{"formula": "Rb2TeS2", "sg": "#36", "xc": "r2SCAN+rVV10", "effective mass of electrons [m_e]": 0.61}
{"formula": "CeI2Br", "sg": "#11", "xc": "r2SCAN+U", "magnetic polarization J [T]": 0.078}